First-principles data

Calculations on tetragonal Sr4Ti3IrO12 (P4/m) with DFT-HSE06 yield a size of the largest magnetic moment inside any iridium atomic sphere of 0.46 μB.

Calculations on trigonal Tl3Mn2SnF9 (P-3m1) with DFT-HSE06 yield a size of the largest magnetic moment inside any manganese atomic sphere of 4.23 μB.

Calculations on triclinic CaCr4(PO4)4 (P1) with DFT-HSE06 yield a size of the largest magnetic moment inside any chromium atomic sphere of 3.08 μB.

With DFT-HSE06, we obtain for trigonal SrZnCoF6 (P-31c) a size of the largest magnetic moment inside any cobalt atomic sphere of 2.66 μB.

With DFT-HSE06, we obtain for orthorhombic Ba3MnN4 (Pbca) a size of the largest magnetic moment inside any manganese atomic sphere of 0.89 μB.

With DFT-HSE06, we obtain for Fe(SeO4)F (P-1) a size of the largest magnetic moment inside any iron atomic sphere of 4.08 μB.

Calculations on orthorhombic KCu(CO3)F (Pmc2_1) with DFT-HSE06 yield a size of the largest magnetic moment inside any copper atomic sphere of 0.77 μB.

With DFT-HSE06, we obtain for monoclinic AgMnP2O7 (P2_1/c) a size of the largest magnetic moment inside any manganese atomic sphere of 3.36 μB.